Computed values

TiC (titanium carbide) (Fm-3m, cubic), dissolved Y, rich limits from the elemental reference phases or the onset of spontaneous vacancy formation, neglecting secondary compound phases by PBEsol on r2SCAN geometries (remark: the same calculation in r2SCAN missed its lab check; this route is in doubt) -> equilibrium activation energy of diffusion by Ti vacancies, from its most stable site (Ti-rich) 9.24 eV, equilibrium activation energy of diffusion by Ti vacancies, from its most stable site (C-rich) 8.57 eV